Calculated properties

C (Fd-3m), in tension along [211], other stresses relaxed by r²SCAN => Young's modulus (at small strain) 1196 GPa
InP (F-43m), in tension along [211], other stresses relaxed by r²SCAN => Young's modulus (at small strain) 92 GPa